HSE06 predicts that Cu at the Ga position complexed with Zn at the Ga position (CuGa–ZnGa) in GaAs (gallium monoarsenide) (remark: shallow levels aren't counted) has a highest stable charge state q_max of 0 e and a most negative thermodynamically stable charge state of -3 e. HSE06 gives an In substitutional complexed with a Cr interstitial defect (In(Si)–Cr(i)) in Si (elemental silicon) (remark: shallow levels aren't counted) a highest stable charge state q_max of 1 e and a most negative thermodynamically stable charge state of 0 e. HSE06 predicts that Sc at the Zr position complexed with Sc at the Zr position (ScZr–ScZr) in monoclinic zirconium(IV) oxide (remark: shallow levels aren't counted) has a highest stable charge state q_max of 0 e and a most negative thermodynamically stable charge state of -2 e. HSE06 gives an O vacancy defect (VO) in alpha-quartz germanium(IV) oxide (remark: shallow levels aren't counted) a highest stable charge state q_max of 2 e and a most negative thermodynamically stable charge state of 0 e.